{"formula": "orthorhombic ScNiP (scandium nickel phosphide)", "sg": "Pnma", "case": "(0 0 1) facet, t_film = 7.0 Å", "xc": "HSE06", "remark": "doubtful: it includes the strain energy of another functional's geometry", "surface energy γ [J m-2]": 2.1}
{"formula": "tetragonal Ti₃FeIr₂ intermetallic", "sg": "P4/mmm", "case": "(1 0 1) facet, t_film = 5.6 Å", "xc": "r2SCAN", "surface energy γ [J m-2]": 2.6}
{"formula": "hexagonal GdCuCd intermetallic", "sg": "P6̄2m", "case": "(101̄0) facet, t_film = 12.8 Å", "xc": "HSE06", "remark": "doubtful: it includes the strain energy of another functional's geometry", "surface energy γ [J m-2]": 1.3}
{"formula": "orthorhombic LaPdGaAl₂ intermetallic", "sg": "Imm2", "case": "(1 0 0) facet, t_film = 8.6 Å", "xc": "r2SCAN", "surface energy γ [J m-2]": 1.3}
{"formula": "monoclinic TaNb₂W₈ intermetallic", "sg": "C2/m", "case": "(1 0 0) facet, t_film = 7.8 Å", "xc": "r²SCAN+rVV10", "surface energy γ [J m-2]": 3.8}
{"formula": "tetragonal MnFe₂B (manganese iron boride)", "sg": "I4̄", "case": "(1 0 0) facet, t_film = 8.3 Å", "xc": "HSE06", "remark": "doubtful: it includes the strain energy of another functional's geometry", "surface energy γ [J m-2]": 2.0}
{"formula": "orthorhombic VCr intermetallic", "sg": "Cmmm", "case": "(0 1 0) facet, t_film = 4.1 Å", "xc": "LDA", "remark": "doubtful: it includes the strain energy of another functional's geometry", "surface energy γ [J m-2]": 3.4}
{"formula": "monoclinic FrCdI₃ (francium cadmium iodide)", "sg": "C2/m", "case": "(0 0 1) facet, t_film = 12.2 Å", "xc": "r2SCAN", "surface energy γ [J m-2]": 0.1}
{"formula": "hexagonal ScZrIn intermetallic", "sg": "P6₃/mmc", "case": "(101̄0) facet, t_film = 17.3 Å", "xc": "rev-vdW-DF2", "remark": "doubtful: it includes the strain energy of another functional's geometry", "surface energy γ [J m-2]": 1.5}
{"formula": "monoclinic CoPt₃Ni₂ intermetallic", "sg": "C2/m", "case": "(1 0 0) facet, t_film = 19.4 Å", "xc": "r²SCAN+rVV10", "surface energy γ [J m-2]": 2.1}
{"formula": "tetragonal HfZrAg intermetallic", "sg": "P4/mmm", "case": "(1 1 0) facet, t_film = 4.5 Å", "xc": "PBEsol", "surface energy γ [J m-2]": 1.8}
{"formula": "hexagonal Ni₃C (nickel carbide)", "sg": "P6₃22", "case": "(112̄0) facet, t_film = 4.5 Å", "xc": "PET-OMat-S (machine-learned potential)", "surface energy γ [J m-2]": 2.2}